{"compound": "interstitial Si near the interface of SiO2 on Si(001) (model 3)", "system": "2.3 Å into amorphous SiO2 from interface 1, bonded to 2 O + 2 Si at charge +2 and to 3 Si at charge -2", "method": "HSE06", "remark": "one site in one model; one charge is only metastable; its depth differs with its charge; this method missed its lab check", "ε(-1/-2) − E_VBM, Si [eV]": 2.27, "thermodynamic transition level (-1/-2), energy below the conduction band minimum of Si [eV]": -1.14, "Et − Ev (-1/-2), a-SiO2 [eV]": 5.72, "trap level (-1/-2) below EC of a-SiO2 [eV]": 1.76}
{"compound": "an O vacancy with added N near the interface of amorphous HfO2 on amorphous In2O3", "system": "2.0 Å into the amorphous HfO2 from interface 1", "method": "HISS", "remark": "one site in one model; a lower state of another sort isn't counted; a lower structure may be missing; the passivant doesn't stay bonded at the defect; includes a wider rearrangement of the stack; not checked against measurements", "Eb(N) at EF = EV of a-In2O3 (vs. free N atom, Eb > 0 means bound) [eV]": 9.08}
{"compound": "clean Mo(110) surface", "system": "C atom (bonded to H and 2 C, and to 2 Mo of the surface) of intact adsorbed Mo(C6H6)2, adsorption density 0.89 nm⁻²", "method": "RPBE ΔSCF on r2SCAN+rVV10 geometries", "remark": "its lab check passed, but had no case like this; partly dissociated, with a bond stretched by over 18%", "BE(C 1s) relative to the Fermi edge with single-line experimental calibration [eV]": 284.55}
{"compound": "zircon-type ZrSiO4", "system": "N_O, charge +3, spin 1, about C1 symmetry, nucleus: Zr with 8 O at 2.02 to 2.71 Å, 3.68 Å from the atom with the most spin", "method": "HSE06", "remark": "this charge is never the stable one; a lower, rearranged state exists", "⁹¹Zr nuclear quadrupole coupling constant (NQCC) [MHz]": -50.8, "EFG asymmetry (Vxx − Vyy)/Vzz": 0.25, "net spin within the atom's Voronoi cell [electrons]": 0.006, "p contribution to the site's PAW-sphere spin magnetisation [electrons]": 0.001, "d-orbital spin population in the atom's PAW sphere [electrons]": 0.003}
{"compound": "hydroxylated monoclinic HfO2(-111) with terminal and bridging OH densities of 2.3 and 2.3 nm⁻² respectively", "system": "loss peak (mostly the O-H stretch of OH bonded to Hf) in the infrared difference spectrum (after less before, reacting groups only, field normal to the surface, 20 cm-1 line width) of the step O-H* + TaCl5 → O-TaCl4* + HCl, in-plane cell area of 1.3 nm²", "method": "r2SCAN+rVV10", "remark": "such values missed their lab check in r2SCAN+rVV10; the product may have lower forms", "vibrational frequency in the harmonic approximation [cm⁻¹]": 3809}
{"compound": "HfC", "space_group": "Fm-3m", "system": "Ta migration by the vacancy mechanism, on Hf's site, paired with a vacancy of Hf", "method": "RPBE on r2SCAN geometries", "remark": "the same calculation in r2SCAN missed its lab check", "extrinsic diffusion activation energy (fixed vacancy concentration) [eV]": 5.90}
{"compound": "amorphous oxide with a metal composition of In:Ga:Zn = 5:1:3", "system": "Zn atom (bonded to 4 O at 1.89 to 2.15 Å), defect-free quenched configuration #6", "method": "r2SCAN with semicore states", "remark": "such values missed their lab check; a learned potential made the glass", "⁶⁷Zn quadrupole coupling C_Q (eQV_zz/h) [MHz]": -25.8}
{"compound": "Ni3Si", "space_group": "Pm-3m", "system": "V_Si–Cl complex, chlorine with 12 Ni in its first coordination shell", "method": "r2SCAN", "Bader charge on Cl [e]": -0.58, "volume of the Cl atom's Bader basin [Å³]": 13.9}
{"compound": "β-Si3N4(0001) surface terminated with 6.0 NH2 and 6.0 NH per nm²", "system": "band of the bend of CH bonded to two C (the 9th highest in wavenumber of 9 such; one mode per cell) at the reacting site after the step N-H* + SiPh(OMe)3 → N-SiPh(OMe)2* + MeOH, in-plane cell area of 1.5 nm²", "method": "rev-vdW-DF2", "remark": "such values missed their lab check in r2SCAN+rVV10; the product may have lower forms", "vibrational frequency in the harmonic approximation [cm⁻¹]": 690}
{"compound": "zinc-blende GaAs", "space_group": "F-43m", "system": "nearest-neighbor H_i–S_As pair, charge 0, C3v symmetry, local vibrational mode: the 4th highest of 4, 2-fold degenerate", "method": "r2SCAN", "remark": "may lie within the host's longitudinal optical band", "vibrational frequency in the harmonic approximation [cm⁻¹]": 291}
{"compound": "Ge atom dissolved interstitially in amorphous AlN", "system": "charge q = 0, average of all cells", "method": "HSE06 on r2SCAN geometries", "remark": "not checked against measurements; a learned potential made the glass; a lower path may be missing", "diffusion barrier for 10 Å of travel starting at the global-minimum site [eV]": 4.38}
{"compound": "wet-chemical oxidation by H2SO5 of the Si-C bond of SiF3-CH2SiH3, a molecular cluster representing SiC or SiCO, in water", "system": "3 additional explicit water molecules, 1 M preassociated etchant, stepwise oxidation", "method": "ωB97M-V/SMD//B3LYP-D4", "remark": "this method missed its lab check", "G(reactant complex) − G(separated reactants) at 25 °C [kJ mol⁻¹]": 25.7, "Gibbs free energy change for forming the intermediate adduct from the separated reactants at 25 °C [kJ mol⁻¹]": 65.9, "free energy of the product complex with respect to the isolated reactants at 25 °C [kJ mol⁻¹]": -290.7}
{"compound": "SiH2Cl2* on Mo3Si(110) (Si-terminated) with 14.8 F per nm² pre-adsorbed", "system": "in-plane cell area 1.35 nm²", "method": "rev-vdW-DF2", "remark": "this method missed its lab check on clean surfaces; the surface itself rearranges; the layer rearranges into a lower form than its reference; it may split as it lands; an adsorbed state may be short-lived; may include a further rebuilding of the surface; it binds differently on the clean surface", "ΔE_ads relative to the clean surface (positive = weaker adsorption) [eV]": 1.25}
{"compound": "HCOOH on Ru(0001) with 1.3 hfac nm⁻² preadsorbed", "system": "1.59 nm² cell, hfac: hexafluoroacetylacetonate", "method": "optB88-vdW//rev-vdW-DF2", "remark": "the same calculation in rev-vdW-DF2 missed its lab check on clean surfaces; an adsorbed state may be short-lived; the clean surface's cell may differ in width", "ΔE_ads relative to the clean surface (positive = weaker adsorption) [eV]": -0.36}
{"compound": "Ta2N", "space_group": "P-3m1", "system": "freestanding 1.15-nm-diameter nanowire oriented along the [2-1-10] direction, periodic Ta16N8 cell of 24 atoms, current parallel to the wire, at 300 K", "method": "PBEsol on rescaled r2SCAN geometries", "remark": "not checked against measurements", "conductance in the ballistic limit [G₀]": 5.32, "Sharvin conductance per unit area [×10¹⁵ S/m²]": 0.398, "ratio of ballistic conductance per cross-sectional area to that of the bulk": 0.576, "conductivity relative to bulk at the same constant relaxation time": 0.224, "majority-spin fraction of the ballistic conductance [%]": 61}
{"compound": "NH2/OH/NH-terminated a-Si2N2O (1.7, 3.4 and 3.4 groups/nm², respectively)", "system": "etch step (*N)(*O)2Si(NH2) + HF(g) + HF(g) → (*N)(*O)SiF(NH2) + *OH + HF(g) (HF breaking the Si-O back bond, with a second HF as the proton's relay), Si site, starting coordination 2 O (1.63, 1.64 Å) + 2 N (1.71, 1.72 Å), rupture of the 1.63 Å bond, lateral cell area 1.18 nm²", "method": "transition-state theory on RPBE//r2SCAN+rVV10", "remark": "r2SCAN+rVV10 missed its lab check on barriers; a higher saddle may lie on the way; its edge-sharing tetrahedra may be unusually reactive; one patch of a glass that a learned potential made; one site of one small amorphous model; the surface is metastable, as it has a lower form; this method's largest rise lies between other states", "log10 of the rate constant in s⁻¹ for reaction from the adsorbed state at 25 °C": -10.8, "log10 of the rate constant in s⁻¹ for reaction from the adsorbed state at 250 °C": -0.8, "log10 of the rate constant in s⁻¹ for reaction from the adsorbed state at 600 °C": 4.6}
{"compound": "α-GaN", "system": "nearest-neighbor Be_i–As_N pair, charge state +2, Cs symmetry", "method": "PBEsol at r2SCAN's lattice", "mean Be–N distance (defect Be to 3 N neighbours) [angstrom]": 1.727}
{"compound": "Cu", "space_group": "Fm-3m", "system": "substitutional-interstitial Ir-O pair (Ir on the Cu site), 108-site supercell, pair separation 2.08 Å, 4 common host neighbors, O coordinated by 5 Cu", "method": "r2SCAN", "nearest O–Cu separation [angstrom]": 1.92}
{"compound": "hydroxylated α-Al2O3(0001) with 15.3 bridging OH per nm²", "system": "reaction O-H* + SiH3Me → O-SiH2Me* + H2 (first ligand exchange), in-plane supercell area of 1.37 nm²", "method": "RPBE//r2SCAN+rVV10", "remark": "r2SCAN+rVV10 missed its lab check on barriers; a higher saddle may lie on the way", "Ea (from the adsorbed state) [eV]": 1.67, "transition-state energy relative to the separated reactants [eV]": 1.84, "reverse barrier from the adsorbed products [eV]": 1.83, "overall barrier Eb (biggest climb from any state to a downstream state, up to and including desorption) [eV]": 1.84}
{"compound": "Tb:ZrO2 in the antipolar Pbca phase, 18.8 cation% Tb, with compensating V_O on 4.69% of O sites", "system": "fully relaxed, single Zr26Tb6O61 SQS", "method": "HSE06 on r2SCAN+rVV10 geometries", "remark": "not checked against measurements; the polar phase is strongly distorted; a more distorted form of the stress-free polar phase is lower; the antipolar phase is strongly distorted; a more distorted form of the stress-free antipolar phase is lower", "ΔE relative to the polar Pca2_1 phase [meV per formula unit]": -10.1}
{"compound": "zinc-blende AlAs", "space_group": "F-43m", "system": "Al_As, net magnetization 2 μB (q = +2), 3 μB (q = +1)", "method": "r2SCAN", "remark": "one charge is never the lowest (negative U); one charge would lose its carrier to a band", "configuration-coordinate difference ΔQ between the q = +2 and q = +1 equilibrium geometries [amu^½ Å]": 2.53, "maximum atomic displacement between charge states +2 and +1 [angstrom]": 0.33}
{"compound": "W segregated to the Rh(111)/Ru(0001) coherent interface", "system": "A = 0.75 nm² per solute, coincidence lattice of 1:1 surface meshes, azimuthal rotation 0°, Ru strained by -0.6% and -0.6%", "method": "PBEsol", "remark": "not checked against measurements; an idealized interface, with no sites tried inside the Ru", "minimum segregation energy over all sites, relative to a substitutional site in bulk Rh (negative if bound) [eV]": 0.16}
{"compound": "diamond-cubic Ge", "system": "nearest-neighbor Sn_Ge–N_Ge pair, at the measured lattice, charge 0, C3v symmetry, local vibrational mode: the 2nd highest of 2, 2-fold degenerate", "method": "HSE06", "harmonic wavenumber for a supercell of 64 lattice sites with single-k-point sampling [cm⁻¹]": 373}
{"compound": "ZrF4(ad) + H(ad) → ZrF3(ad) + HF(ad) on Si-terminated ZrSi2(021), axes chosen so that c < a < b", "method": "r2SCAN+rVV10//rev-vdW-DF2", "remark": "this method puts whole depositions too far uphill", "reaction energy E_rxn, non-interacting separate adsorbates [eV]": 1.54}
{"compound": "amorphous SiOₓ with x = 1.5 (modelled as Si44O66)", "system": "reaction Si-Si + HCl → Si-Cl + H-Si of one molecule with one Si-Si bond, at one 2.31 Å bond picked as typical, with the attacked Si bonded to 1 O and 3 Si, and the leaving Si to 3 O and 1 Si at angles of 105°, 111° and 116° to the bond", "method": "transition-state theory on r2SCAN+rVV10", "remark": "not checked against measurements; the glass is a bond-switching model; other bonds change too; no tunnelling or back reaction", "log10 prefactor (s⁻¹, incl. ZPE term, 25 °C)": 13.6, "log10(k/s⁻¹) at 400 °C, with the molecule already next to the bond": -0.4, "reaction rate per bond at 400 °C in equilibrium with a gas reservoir at 1 bar (log10 of the value in s⁻¹)": -5.5, "log10 prefactor (s⁻¹, incl. ZPE term, 400 °C)": 13.1, "log10(k/s⁻¹) at 900 °C, with the molecule already next to the bond": 5.2, "reaction rate per bond at 900 °C in equilibrium with a gas reservoir at 1 bar (log10 of the value in s⁻¹)": -0.7}
{"compound": "Ti2AlC", "space_group": "P63/mmc", "system": "V_Ti–He complex, He with 3 Ti neighbors, one Al vacates its site to form the antisite Al_Ti", "method": "r2SCAN", "remark": "not checked against measurements; the lone vacancy reconstructs, with one Al atom moved from its own site to a site of Ti", "vacancy trapping energy of interstitial helium neglecting zero-point energy (positive when trapping is favorable) [eV]": 1.85, "interstitial He–vacancy binding energy including zero-point energy (positive = attractive) [eV]": 1.87}
{"compound": "α-AlF3", "system": "Se_F", "method": "DD-RSH-CAM", "remark": "the carriers may be the host's own; a charge may not be stable; the host's gap may be too wide; this method missed its lab check", "transition level (+3/+4) above Ev [eV]": 4.15, "transition level (+3/+4) below Ec [eV]": 11.38}
{"compound": "amorphous oxide with a metal composition of In:Ga:Zn = 3:2:1", "system": "O atom (neighbours Ga at 2.02 Å (which has 5 O), In at 2.09 Å (5 O), In at 2.12 Å (4 O), In at 2.35 Å (6 O)), pristine structure from quench run 5, 1 eV line broadening, absolute energy scale set by the measured peak of ZnO", "method": "LAK with a full core hole on r2SCAN geometries", "remark": "not checked against measurements; a learned potential made the glass", "X-ray absorption cross-section σ at O K-edge peak 1 of 4 [Mb]": 0.76, "σ_peak (O K-edge, 2nd of 4 peaks) [Mb]": 0.96, "O K-edge XANES peak cross-section (peak 3 of 4) [Mb]": 0.79, "maximum cross-section of the 4th of 4 peaks in the O K-edge absorption spectrum [Mb]": 0.70}
{"compound": "monoclinic ZrO2", "system": "Pb_Zr, charge +1, spin 1/2, about C1 symmetry, nucleus: O with 3 Zr at 2.06 to 2.14 Å, 4.94 Å from the atom with the most spin", "method": "PBEsol on HSE06 geometries", "¹⁷O isotropic hyperfine coupling constant [MHz]": -2.79, "electron–nuclear dipolar coupling constant T for ¹⁷O (A∥ = A_iso + 2T) [MHz]": -7.29, "nuclear quadrupole coupling constant of ¹⁷O [MHz]": 0.88, "net spin within the atom's Voronoi cell [electrons]": 0.047}
{"compound": "ordered Hf0.5Zr0.5O2", "space_group": "Pc", "system": "nearest-neighbor O_i–O_i pair, polar orthorhombic phase, Hf and Zr in alternate (001) planes, charge +2, at a 3-fold site of O, C1 symmetry, atom: the O with the 2nd shortest nearest-neighbour distance of the defect's 3, with 1 O, 1 Hf and 1 Zr as neighbours", "method": "r2SCAN", "remark": "the structure may be metastable in r2SCAN", "Einstein wavenumber ν̃_E in the stiffest direction with the remaining atoms held fixed [cm⁻¹]": 685, "single-atom vibrational frequency along the axis of intermediate stiffness with all other atoms frozen [cm⁻¹]": 660, "lowest principal Einstein frequency of the atom with the rest of the lattice held fixed [cm⁻¹]": 313}
{"compound": "beta-Ga2O3", "space_group": "C2/m", "system": "vanadium (V, which isn't a vacancy) on Ga's site, charge 0, spin 1, on the Ga site with 6 O at a mean 2.00 Å, about Cs symmetry, nucleus: Ga with 6 O at 1.94 to 2.08 Å, 3.05 Å from the atom with the most spin, mean of 2 alike", "method": "HSE06", "remark": "the isotropic part lacks core polarization", "⁶⁹Ga principal hyperfine coupling constant (smallest in magnitude) [MHz]": 41.4, "intermediate-magnitude principal value of the ⁶⁹Ga hyperfine tensor [MHz]": 41.5, "largest-magnitude principal value of the ⁶⁹Ga hyperfine tensor [MHz]": 44.4}
{"compound": "gas-phase dissociative electron attachment e⁻ + SiCl3(StBu) → SiCl3⁻ + StBu", "method": "CCSD(T)//ωB97X-D3(BJ)", "remark": "not checked against measurements", "0 K thermochemical threshold energy [eV]": 0.86}